We ran DFT-r2SCAN on a self-trapped electron polaron in cubic antiperovskite Ca3GeO [Pm-3m, no. 221] (remark: no self-trapped carrier was found) and found that its self-trapping energy is 0.00 eV.

When the (110) surface of Pt6B [C2/c] (ending in Pt over B, Pt and Pt) is calculated with DFT-r2SCAN, the outward displacement of the outermost Pt atoms relative to the slab centre is -0.27 angstrom.

We ran DFT-r2SCAN on the (0001) surface of NiAs-type NiSb (Sb-terminated, with Ni beneath) and found that its work function Φ is 4.76 eV.

We ran DFT-r2SCAN on a neutral B vacancy in Rh2YB2C [I4/mmm, no. 139] (B-rich regime) and found that its defect formation energy (no ionic relaxation) is 4.14 eV and its net magnetic moment change Δμ is 0.0 μB.